DFT results

Within rev-vdW-DF2, RuCpEt(CO)2 adsorbed on bare Ru(0001) (coverage 0.99 per nm², intact) (remark: at best metastable, as a reacted form is lower in r2SCAN+rVV10) is found to have a shortest bond from adsorbate C to surface Ru of 2.07 angstrom.